Computed values

Crystal, Symmetry, System, Method, Result
NiMoW2, "P4/mmm, no. 123", -, r2SCAN, "resistivity times mean free path, ρλ (in the basal plane) 6.163 10⁻¹⁶ Ω m²; resistivity times mean free path, ρλ (along c) 6.496 10⁻¹⁶ Ω m²"
BiLaNa2SeS3, "Pm, no. 6", -, PBEsol, formation energy -1.3 eV/atom
Zn2LaBaSi2, "P-3m1, no. 164", -1% (0001) biaxial strain, HSE06, "density of states within about 0.2 eV of the Fermi level 0.454 states/eV per atom; energy relative to the unstrained cell 2.260 meV/atom; mean in-plane stress, positive in tension -1.554 GPa"
V2Nb3HfN6, "P3m1, no. 156", -, HSE06, volume 10 Å³/atom